First-principles data

According to DFT (r2SCAN), a Ti-on-Sc substitution in cubic NiRhScY (F$\bar{4}$3m, cubic) (1/8 substitution) has a DOS near E$_{F}$ (about ±0.4 eV) of 0.628 states/eV per atom. At the r2SCAN+D3(BJ) level, a Ta-on-Pt substitution (site 2 of 2) in trigonal Pt$_{3}$VTe$_{8}$ (P$\bar{3}$m1, trigonal) (1/9 substitution) shows a DOS near E$_{F}$ (about ±0.4 eV) of 0.485 states/eV per atom, a spin polarization near E$_{F}$ of 46.27 %, a net spin magnetization integrated over the cell of 6.63 Bohr magnetons and a max. atomic spin moment m$_{s}$ of 2.134 Bohr magnetons.